Calculated properties

Compound; Case; Theory; Remark; ¹⁷O NMR quadrupolar coupling parameter C_Q [MHz]; Quadrupolar asymmetry parameter η_Q
InGaZnO4 with an amorphous structure; "O atom (bonded to 1 Ga and 2 Zn; 3.19 Å from the defect) at interstitial H (charge +1; as a hydroxyl; nearest metals In at 2.6 Å, Ga at 2.7 Å, Zn at 2.7 Å, Zn at 2.8 Å and Ga at 3.0 Å)"; DFT (r2SCAN); "such values missed their lab check; a learned potential made the glass"; 3.92; 0.42